| crystal | case | functional | remark | result |
|---|---|---|---|---|
| the reaction acac* → CH3CCHC(CH3)O* + O* on Al/Cu-terminated θ-CuAl2(101) | acac: acetylacetonate | RPBE//rev-vdW-DF2 | not checked against measurements; the surface itself rearranges | reaction energy at infinite separation of the adsorbed species 0.22 eV |
| α-quartz SiO₂(10-10) with 7.6 × 10¹⁴ vicinal silanols cm⁻² | etch step (*O)2SiF2 + HF(g) + NH3(g) → (*O)SiF3 + *OH + NH3(g) (HF breaking the Si-O back bond, with NH3 as the proton's relay; once the site has reacted with 1 HF), cell area 1.31 nm² | r2SCAN+rVV10 | not checked against measurements | relative energy of the separated products (separated reactants = 0) -0.17 eV; ΔE on going from isolated reactants to isolated products at the preferred site among those tested -0.63 eV; ΔE_rxn from isolated reactants to adsorbed products (before desorption) -0.84 eV |
| reaction Al(N(CH3)2)(C2H5)2* → Al(N(CH3)2)(C2H5)* + C2H5* on Al-terminated D023-ZrAl3(110) | - | rev-vdW-DF2 | this method puts whole depositions too far uphill | reaction energy at infinite separation of the adsorbed species -0.19 eV |
| reaction HfCpCl2* → HfCl2* + (Cp)* on Hf/N-terminated HfN(100) | - | rev-vdW-DF2 | this method puts whole depositions too far uphill | reaction energy at infinite separation of the adsorbed species 0.35 eV |